## HfO2 (space group Pca21), Mg on Hf's site
PBE0 results
remark: the host may rearrange around Mg_Hf(0)
metastable transition level above valence band (0/-1): 1.55 eV

## alpha-aluminum(III) oxide (space group R3̄c, rhombohedral), gallium-copper pair (Ga_Al–Cuᵢ)
DFT (r2SCAN) results
metastable transition level above valence band (+1/0): 5.65 eV